Calculated properties

1. two-atom system of uncharged Sn and Sb in free space, spin-polarized (unrestricted), lowest state found: scalar-relativistic r2SCAN net number of unpaired electrons at 2.4 Å 1
2. amorphous In-Ga oxide (In:Ga = 1:5), Ga atom (bonded to 5 O; 2.64 Å from the defect) at interstitial H (charge +1; as a hydroxyl; nearest metals Ga at 2.3 Å, Ga at 2.6 Å, Ga at 2.6 Å, Ga at 2.7 Å and Ga at 2.9 Å): LAK on r2SCAN geometries (remark: such values missed their lab check; a learned potential made the glass) ⁷¹Ga quadrupole coupling constant (C_Q) -16.4 MHz